First-principles data

Calculations on InNi2PdSb [P3m1] (pressurized to 10 GPa) with MACE-MPA-0 (machine-learned potential) (remark: without LO-TO splitting) yield a top zone-centre optical mode of 281 cm^-1.

Calculations on Mg3HgSTe3 [P3m1] with HSE06 hybrid DFT yield an enthalpy of formation of -0.93 eV per atom.